DFT results

all-amorphous ZrO$_{2}$-on-SiO$_{2}$ stack, O atom (bonded to 2 Si at 1.63 to 1.64 Å with an angle of 129°; 6.1 Å into the amorphous SiO2 from the interface) in a stack | r2SCAN ΔSCF on HSE06 geometries (remark: atoms' shifts narrowly missed their lab check; one small model of the interface; includes this model's interface dipole) | oxygen 1s binding energy minus its average over the interior of the amorphous ZrO$_{2}$ layer 1.92 eV
α-cristobalite SiO$_{2}$(101) slab terminated by 2.4 Me3SiO and 2.4 OH groups per nm² of surface, O atom (in a molecule with no bond to the surface; bonded to H and C; accepting an H bond from O, donating an H bond to O) of intact adsorbed iPrOH, coverage 0.61 per nm² | r2SCAN ΔSCF on r2SCAN+rVV10 geometries (remark: not checked against measurements; one of several forms of this termination) | core-level O 1s binding-energy shift (relative to O bonded to H and C in gaseous iPrOH) -1.03 eV | initial-state part of the O 1s shift (relative to O bonded to H and C in gaseous iPrOH) 0.28 eV | final-state (screening) part of the O 1s shift (relative to O bonded to H and C in gaseous iPrOH) -1.31 eV
crystalline Si(110) with a nitrided SiO$_{2}$ overlayer, O atom (bonded to 2 Si at 1.62 to 1.66 Å with an angle of 145°; 3.4 Å from the defect's centre; 0.5 Å into the amorphous SiO2 from the interface) at a Si dangling bond (backed by three Si, a centre of the Pb family) (charge 0; spin moment 1 μB; 1.0 Å into the Si from the interface) in a stack | HSE06 ΔSCF (remark: atoms' shifts narrowly missed their lab check; one small model of the interface; the mean of any spin-split line) | ΔBE(O 1s) vs. the interior mean of defect-free amorphous SiO$_{2}$ -0.65 eV
Ir(111)-(2×2) with 0.25 ML of O in fcc sites, O atom (bonded to C) of intact adsorbed COS, coverage 0.98 per nm² | RPBE ΔSCF on r2SCAN+rVV10 geometries (remark: not checked against measurements; at best metastable, as a reacted form is lower) | ΔE$_{B}$(O 1s) relative to C-bonded O in COS gas with the surface's pre-adsorption work function added -4.57 eV
low-density amorphous structure of InGaZnO$_{4}$ at 5.24 grams per cubic centimetre, O atom (neighbours Ga at 1.88 Å (which has 3 O), Ga at 1.88 Å (4 O), Zn at 2.08 Å (4 O), Zn at 2.34 Å (4 O); 2.84 Å from the defect) at an O vacancy holding one H (charge +1; as H on metal; the missing O was bonded to 1 In, 1 Ga and 1 Zn; nearest metals Ga at 1.5 Å, Zn at 2.4 Å, In at 3.3 Å, Zn at 3.4 Å and Zn at 3.4 Å) | LAK ΔSCF on r2SCAN geometries (remark: not checked against measurements; a learned potential made the glass; without the cell's charged background, about 0.2 eV higher per unit of positive charge) | O 1s core-level shift (CLS) from the mean O binding energy in the pristine film 0.69 eV
clean (100) surface of TiN, O atom (bonded to N, and to Ti of the surface) of intact adsorbed NO, coverage 0.86 per nm² | PBEsol ΔSCF on r2SCAN+rVV10 geometries (remark: not checked against measurements) | ΔBE(O 1s) vs. O bonded to 2 H in gas-phase H$_{2}$O, after adding the work function Φ of the adsorbate-free surface -5.54 eV
baddeleyite-type HfO$_{2}$, Ba substitutional on Hf (BaHf), charge -2, atom: O with 2 Hf at 1.94 to 2.04 Å and 1 Ba at 2.40 Å, 2.4 Å from the defect | PBEsol ΔSCF on r2SCAN geometries (remark: such values missed their lab check) | O 1s core-level shift relative to the same site in the perfect crystal -1.04 eV | O 1s XPS chemical shift vs. the mean of all oxygen sites in the defect-free crystal -1.28 eV
β-Si$_{3}$N$_{4}$, Si–O complex (Si$_{\mathrm{N}}$–O$_{\mathrm{i}}$), charge -3, on the N site with 3 Si at 1.73 to 1.74 Å, atom: O with 3 Si at 1.77 to 1.85 Å and 1 N at 2.23 Å, part of the defect | PBEsol ΔSCF on r2SCAN geometries (remark: such values missed their lab check) | O 1s core-level binding energy shift relative to substitutional O on the N site in charge state +1 -5.02 eV
HfO$_{2}$/SiO$_{2}$ (IL)/Si(001), O atom (bonded to 2 Si at 1.64 Å with an angle of 134°; 3.1 Å from the defect's centre; 0.8 Å into the amorphous SiO2 from the Si/SiO2 interface at the channel's upper face) at interstitial H (charge -1; 2.2 Å into the amorphous SiO2 from the Si/SiO2 interface at the channel's upper face) in a stack | HSE06 ΔSCF (remark: atoms' shifts narrowly missed their lab check; one small model of the interface; includes a wider rearrangement of the stack) | O 1s binding energy shift with respect to the average peak position within the amorphous SiO$_{2}$ on top of the channel without the defect -0.58 eV
amorphous mixed oxide of indium, gallium and zinc in the atomic proportions 3:1:1, O atom (neighbours Zn at 1.99 Å (which has 4 O), In at 2.14 Å (6 O), In at 2.23 Å (6 O), In at 2.35 Å (6 O)), defect-free, quenched sample 2 | LAK ΔSCF on r2SCAN geometries (remark: not checked against measurements; a learned potential made the glass) | O 1s core-level shift (CLS) from the mean O binding energy in the pristine film -0.47 eV
amorphous-phase Ga$_{2}$O$_{3}$, O atom (neighbours Ga at 1.83 Å (which has 4 O), Ga at 1.92 Å (6 O), Ga at 1.97 Å (5 O); 2.5 Å from the defect) at interstitial H (charge -1; as H on metal; nearest metals Ga at 1.6 Å, Ga at 2.0 Å, Ga at 2.7 Å, Ga at 2.8 Å and Ga at 3.2 Å) | LAK ΔSCF on r2SCAN geometries (remark: not checked against measurements; a learned potential made the glass; usually not the lowest form at this charge; without the cell's charged background, about 0.2 eV higher per unit of positive charge) | O 1s core-level shift (CLS) from the mean O binding energy in the pristine film -0.13 eV
cubic Y$_{2}$O$_{3}$ (#206), F substitutional on O (FO), charge -1, atom: O with 4 Y at 2.21 to 2.30 Å and 1 F at 2.56 Å, 2.6 Å from the defect | HSE06 ΔSCF on r2SCAN geometries (remark: such values missed their lab check) | O 1s core-level binding energy shift from the defect-free crystal -0.53 eV
SiO$_{2}$/strained-Si$_{0.75}$Ge$_{0.25}$(110) (in-plane lattice constant of Si), O atom (bonded to 2 Si at 1.61 to 1.64 Å with an angle of 137°; 2.6 Å from the defect's centre; 5.4 Å into the amorphous SiO2 from the interface) at an O vacancy (charge 0; 4.7 Å into the amorphous SiO2 from the interface) in a stack | r2SCAN ΔSCF on HSE06 geometries (remark: atoms' shifts narrowly missed their lab check; one small model of the interface) | ΔBE(O 1s) vs. the interior mean of defect-free amorphous SiO$_{2}$ -0.11 eV
amorphous In-Ga-Zn oxide (In:Ga:Zn = 1:1:2), O atom (neighbours Zn at 1.94 Å (which has 4 O), Zn at 1.94 Å (4 O), Zn at 2.00 Å (4 O), In at 2.25 Å (5 O)), defect-free, quenched sample 1 | r2SCAN ΔSCF (remark: not checked against measurements; a learned potential made the glass) | O 1s core-level shift (CLS) from the mean O binding energy in the pristine film -0.29 eV
SiO2 on Si3N4 (model 2), O atom (bonded to 2 Si at 1.69 to 1.70 Å with an angle of 115°; 2.3 Å from the defect's centre; 2.1 Å into the amorphous Si3N4 from the interface) at a Si dangling bond (backed by three N) (charge 0; spin moment 1 μB; 2.3 Å into the amorphous Si3N4 from the interface) in a stack | HSE06 ΔSCF (remark: atoms' shifts narrowly missed their lab check; one small model of the interface; the mean of any spin-split line; includes this model's interface dipole) | ΔBE(O 1s) vs. the interior mean of defect-free amorphous SiO$_{2}$ -0.73 eV
Al$_{2}$O$_{3}$/Al$_{0.25}$Ga$_{0.75}$N(0001) interface, O atom (bonded to 3 Al at 1.75 to 1.89 Å; 5.3 Å from the defect's centre; 3.4 Å into the amorphous Al2O3 from the interface at the Ga face (0001) of Al0.25Ga0.75N) at an O vacancy (charge +1; spin moment 1 μB; 4.8 Å into the amorphous Al2O3 from the interface at the Ga face (0001) of Al0.25Ga0.75N) in a stack | HSE06 ΔSCF (remark: atoms' shifts narrowly missed their lab check; one small model of the interface; the glass has partly ordered; the mean of any spin-split line; atoms move off their sites) | ΔBE(O 1s) vs. the interior mean of defect-free amorphous Al$_{2}$O$_{3}$ 0.31 eV
a-InGaO (In:Ga = 2:1), O atom (neighbours Ga at 1.91 Å (which has 4 O), In at 2.15 Å (4 O), In at 2.23 Å (6 O), In at 2.30 Å (5 O); 2.61 Å from the defect) at an O vacancy holding one H (charge -1; as H on metal; the missing O was bonded to 3 In and 1 Ga; nearest metals In at 1.7 Å, Ga at 2.2 Å, In at 2.2 Å, Ga at 2.5 Å and Ga at 3.5 Å) | r2SCAN ΔSCF (remark: not checked against measurements; a learned potential made the glass; metals trap two of the electrons, and in HSE06 such forms are almost never as stable as charge +1; without the cell's charged background, about 0.2 eV higher per unit of positive charge) | O 1s core-level shift (CLS) from the mean O binding energy in the pristine film 0.20 eV
all-amorphous Al$_{2}$O$_{3}$-on-SiO$_{2}$ stack, O atom (bonded to 1 H at 0.98 Å and 2 Al at 1.80 to 1.81 Å; bonded to the added H; 0.5 Å into the amorphous SiO2 from the interface) at interstitial H (charge +1; 1.5 Å into the amorphous SiO2 from the interface) in a stack | HSE06 ΔSCF (remark: atoms' shifts narrowly missed their lab check; one small model of the interface; includes a wider rearrangement of the stack; includes this model's interface dipole) | ΔBE(O 1s) vs. the interior mean of defect-free amorphous Al$_{2}$O$_{3}$ 2.68 eV
amorphous mixed oxide of indium, gallium and zinc in the atomic proportions 1:1:4, O atom (neighbours Ga at 1.89 Å (which has 4 O), Zn at 1.91 Å (4 O), In at 2.13 Å (5 O); 2.3 Å from the defect) at an O vacancy (charge +2; the missing O was bonded to 1 In, 1 Ga and 1 Zn; nearest metals In at 2.3 Å, Zn at 2.5 Å, Ga at 2.7 Å, In at 3.4 Å and In at 3.5 Å) | LAK ΔSCF on r2SCAN geometries (remark: not checked against measurements; a learned potential made the glass; without the cell's charged background, about 0.2 eV higher per unit of positive charge) | O 1s core-level shift (CLS) from the mean O binding energy in the pristine film 0.16 eV
Al$_{2}$O$_{3}$/As-terminated In$_{0.5}$Ga$_{0.5}$As(001), O atom (bonded to 4 Al at 1.85 to 1.93 Å; 5.6 Å into the amorphous Al2O3 from the interface) in a stack | HSE06 ΔSCF (remark: atoms' shifts narrowly missed their lab check; one small model of the interface; the alloy is an ordered stand-in) | oxygen 1s binding energy minus its average over the interior of the amorphous Al$_{2}$O$_{3}$ layer -0.39 eV
a-InZnO (In:Zn = 2:1), O atom (neighbours Zn at 1.93 Å (which has 4 O), In at 2.10 Å (5 O), In at 2.11 Å (4 O); 2.45 Å from the defect) at interstitial H (charge -1; as H on metal; nearest metals Zn at 1.7 Å, In at 2.0 Å, Zn at 2.7 Å, In at 2.8 Å and In at 3.2 Å) | r2SCAN ΔSCF (remark: not checked against measurements; a learned potential made the glass; usually not the lowest form at this charge; without the cell's charged background, about 0.2 eV higher per unit of positive charge) | O 1s core-level shift (CLS) from the mean O binding energy in the pristine film -0.37 eV
all-amorphous Al$_{2}$O$_{3}$-on-InGaZnO$_{4}$ stack, O atom (bonded to 3 Al at 1.77 to 1.87 Å; 4.3 Å from the defect's centre; 4.6 Å into the amorphous Al2O3 from the interface) at an O vacancy (charge 0; 0.4 Å into the amorphous Al2O3 from the interface) in a stack | r2SCAN ΔSCF on HSE06 geometries (remark: atoms' shifts narrowly missed their lab check; one small model of the interface; includes a wider rearrangement of the stack) | ΔE$_{B}$(O 1s) relative to the same atom in the defect-free system -0.10 eV
rock-salt MgO, interstitial H (H$_{\mathrm{i}}$), charge -1, atom: O with 6 Mg at 1.97 to 2.24 Å, 2.1 Å from the defect | r2SCAN ΔSCF (remark: such values missed their lab check) | O 1s core-level binding energy shift from the defect-free crystal -1.29 eV | initial-state contribution to the O 1s core-level shift relative to the perfect crystal -1.20 eV | final-state term of the O 1s CLS (referenced to the defect-free bulk) -0.09 eV
clean Mo(110) surface, O atom (in C6H5CoO; bonded to C, and to 2 Mo of the surface) of the adsorbed product of the step CoCp(CO)2 → Co(C5H5)(CO)* + CO*, coverage 0.89 per nm² | PBEsol ΔSCF on r2SCAN+rVV10 geometries (remark: not checked against measurements; the product may have lower forms) | core-level O 1s binding-energy shift (relative to O bonded to C in gaseous CoCp(CO)2, after adding the adsorbate-free surface's work function) -2.96 eV